{"formula": "OH-terminated amorphous HfO2 (6.7 OH nm⁻²)", "case": "reaction O-H* + Hf(OiPr)4 → O-Hf(OiPr)3* + iPrOH (Hf(OiPr)4 = tetraisopropoxohafnium) at a full inhibitor layer of (dimethylamino)trimethylsilane (bound by SiMe3(NMe2) + H* → SiC3H9* + C2H7N; 2.5 per nm²), less one molecule per cell,, 1.19 nm² cell", "xc": "optB88-vdW//r2SCAN+rVV10", "remark": "not checked against measurements; one patch of a glass that a learned potential made", "transition-state energy (relative to the separated reactants) [eV]": -1.39, "activation barrier (from the adsorbed state) [eV]": 0.20, "shift of the transition-state energy by the inhibitor (inhibited less uninhibited surface, each at its best site) [eV]": 1.20, "reaction energy (from the separated reactants to the adsorbed products) [eV]": -1.58, "reaction energy (from the separated reactants to the separated products) [eV]": -1.09}
{"formula": "clean TiN(100) surface", "case": "reaction [C4H7O2]* + MoCl5 → Cl* + [C4H7O2]MoCl4* at a full inhibitor layer of butanoic acid (bound by nPrCOOH → C4H7O2* + ½ H2; 5.6 per nm²), 1.78 nm² cell", "xc": "optB88-vdW//r2SCAN+rVV10", "remark": "not checked against measurements; from a constrained structure, not a true saddle", "transition-state energy (relative to the separated reactants) [eV]": 2.05}
{"formula": "bare tungsten(110)", "case": "reaction [C4H9S]* + HfCp2Cl2 → Cl* + [C4H9S]Hf(C5H5)2Cl (HfCp2Cl2 = dichlorobis(cyclopentadienyl)hafnium) at a full inhibitor layer of butanethiol (bound by BuSH → C4H9S* + ½ H2; 6.1 per nm²), less one molecule per cell,, 1.48 nm² cell", "xc": "optB88-vdW//r2SCAN+rVV10", "remark": "not checked against measurements; from a constrained structure, not a true saddle; the reference layer relaxed to a lower form", "transition-state energy (relative to the separated reactants) [eV]": 4.38, "activation barrier (from the adsorbed state) [eV]": 5.21}
{"formula": "bare ruthenium(0001)", "case": "reaction [C8H17O3P]H* + Hf(NMe2)4 → [C8H17O3P]Hf(NMe2)3* + HNMe2 (Hf(NMe2)4 = tetrakis(dimethylamido)hafnium) at a full inhibitor layer of octylphosphonic acid (bound by OctPO3H2 → PC8H18O3* + ½ H2; 5.7 per nm²), less one molecule per cell,, 1.57 nm² cell", "xc": "optB88-vdW//r2SCAN+rVV10", "remark": "not checked against measurements; a lower path may exist; from a constrained structure, not a true saddle; the reference layer relaxed to a lower form", "transition-state energy (relative to the separated reactants) [eV]": 5.08, "activation barrier (from the adsorbed state) [eV]": 6.09}
{"formula": "bare copper(111)", "case": "reaction TiBr4 → TiBr3* + Br* at a full inhibitor layer of butanethiol (bound by BuSH → C4H9S* + ½ H2; 6.1 per nm²), 1.48 nm² cell", "xc": "r2SCAN+rVV10", "remark": "not checked against measurements; an inhibitor lifts off the surface, over an unknown barrier; includes a rearrangement of the surface; the inhibitors move aside, over an unknown barrier; the top may be a constrained point on the way into the layer", "transition-state energy (relative to the separated reactants) [eV]": 1.34, "shift of the transition-state energy by the inhibitor (inhibited less uninhibited surface, each at its best site) [eV]": 3.18}
{"formula": "OH-terminated amorphous SiO2 (4.1 OH nm⁻²)", "case": "reaction [C6H5O3P]H* + HfCl4 → [C6H5O3P]HfCl3* + HCl at a full inhibitor layer of phenylphosphonic acid (bound by PhPO3H2 + OH* → PC6H6O3* + H2O; 3.4 per nm²), less one molecule per cell,, 1.45 nm² cell", "xc": "optB88-vdW//r2SCAN+rVV10", "remark": "not checked against measurements; from a constrained structure, not a true saddle; one patch of a glass that a learned potential made; the constraint may raise the top; the products lie above the transition state; the slab has a lower form", "transition-state energy (relative to the separated reactants) [eV]": -1.63}